First-principles data

1. Pd4MgAs2 (P1): r²SCAN lattice parameter a 5.180 Å, b 7.147 Å, c 7.290 Å